Simulation summary

With DFT-PBEsol, we obtain for EuScMn4P4 (P2/m) a volume of 15.4 Å³/atom.